Simulation summary

The reaction Hf(NMe2)4 → HfC8H24N4(H)* (in which the surface's O-H bond parts, with what it took from the surface in brackets; Hf(NMe2)4 = tetrakis(dimethylamido)hafnium) at a full inhibitor layer of p-toluidine (bound by toluidine + OH* → C7H8N* + H2O; 4.2 per nm²) on amorphous HfO2 with 6.7 OH per nm² (1.19 nm² cell) was studied in HSE06-D3(BJ)//r2SCAN+rVV10 (remark: not checked against measurements; a product has no bond to the surface, and might desorb; one patch of a glass that a learned potential made; other bonds change too), where its reaction energy before product desorption, relative to the separated reactants equals 0.61 eV.